First-principles data

Calculations on RhNb₆C₄ (space group Cmcm, #63) with r2SCAN yield a real part of the dielectric function at 633 nm of -1.4 and an imaginary part of the dielectric function at 633 nm of 22.
With r2SCAN, we obtain for Rh₂LaGeSb (space group P4/nmm, #129) a real part of the dielectric function at 633 nm of -0.56 and an imaginary part of the dielectric function at 633 nm of 13.
Calculations on HfCu₂Si (space group Cmcm, #63) with r2SCAN yield a real part of the dielectric function at 633 nm of 4.2 and an imaginary part of the dielectric function at 633 nm of 24.
With r2SCAN, we obtain for YAg2Au8 (space group C2/m) a real part of the dielectric function at 633 nm of -14 and an imaginary part of the dielectric function at 633 nm of 14.
With r2SCAN, we obtain for AgCuNi₂N (space group P4/mmm, #123) a real part of the dielectric function at 633 nm of 5.7 and an imaginary part of the dielectric function at 633 nm of 14.
Calculations on InWNb₁₄ (space group P4/mmm, #123) with r2SCAN yield a real part of the dielectric function at 633 nm of -12 and an imaginary part of the dielectric function at 633 nm of 24.
Calculations on Ce2MnN3 (space group Immm) with r2SCAN yield a real part of the dielectric function at 633 nm of 12 and an imaginary part of the dielectric function at 633 nm of 10.
With r2SCAN, we obtain for Ca3Pd7Ga2 (space group R-3m) a real part of the dielectric function at 633 nm of -6.8 and an imaginary part of the dielectric function at 633 nm of 17.
With r2SCAN, we obtain for GaRh₃Y₂Si₄ (space group P4̄m2, #115) a real part of the dielectric function at 633 nm of -2.3 and an imaginary part of the dielectric function at 633 nm of 12.
Calculations on La5Ni2Ge5 (space group C2/m) with r2SCAN yield a real part of the dielectric function at 633 nm of 3.0 and an imaginary part of the dielectric function at 633 nm of 16.
Calculations on Zn₃Cu₂Ca₂ (space group C2/m, #12) with r2SCAN yield a real part of the dielectric function at 633 nm of -11 and an imaginary part of the dielectric function at 633 nm of 8.7.
With r2SCAN, we obtain for Pd3Cu2Zn (space group P-3m1) a real part of the dielectric function at 633 nm of -10 and an imaginary part of the dielectric function at 633 nm of 22.
With r2SCAN, we obtain for Ca4PtN (space group C2/c) a real part of the dielectric function at 633 nm of -1.3 and an imaginary part of the dielectric function at 633 nm of 5.4.
Calculations on AlAuSr (space group P6̄m2, #187) with r2SCAN yield a real part of the dielectric function at 633 nm of -12 and an imaginary part of the dielectric function at 633 nm of 9.4.
Calculations on Ni4ZnB (space group Immm) with r2SCAN yield a real part of the dielectric function at 633 nm of -10 and an imaginary part of the dielectric function at 633 nm of 16.
With r2SCAN, we obtain for TaVMn2Ir2Al2 (space group P-4m2) a real part of the dielectric function at 633 nm of 31 and an imaginary part of the dielectric function at 633 nm of 36.
Calculations on RuCo₃Sc₂ (space group R3̄m, #166) with r2SCAN yield a real part of the dielectric function at 633 nm of -2.3 and an imaginary part of the dielectric function at 633 nm of 25.
With r2SCAN, we obtain for HfAu2Zn (space group Fm-3m) a real part of the dielectric function at 633 nm of -1.5 and an imaginary part of the dielectric function at 633 nm of 10.
Calculations on Ti4Ta2NbMo2 (space group P-1) with r2SCAN yield a real part of the dielectric function at 633 nm of -4.6 and an imaginary part of the dielectric function at 633 nm of 19.
Calculations on Mg2InBi2 (space group P21/m) with r²SCAN+rVV10 yield a real part of the dielectric function at 633 nm of 8.7 and an imaginary part of the dielectric function at 633 nm of 27.
Calculations on Ga₂Ni₆Tb₃ (space group Im3̄m, #229) with r2SCAN yield a real part of the dielectric function at 633 nm of -15 and an imaginary part of the dielectric function at 633 nm of 27.
Calculations on Mo₂W (space group Fmmm, #69) with r2SCAN yield a real part of the dielectric function at 633 nm of 4.4 and an imaginary part of the dielectric function at 633 nm of 31.
Calculations on Sc4CoAu (space group C2/c) with r2SCAN yield a real part of the dielectric function at 633 nm of 1.4 and an imaginary part of the dielectric function at 633 nm of 17.
With r2SCAN, we obtain for Ga₄CoSr (space group Pmma, #51) a real part of the dielectric function at 633 nm of 4.2 and an imaginary part of the dielectric function at 633 nm of 26.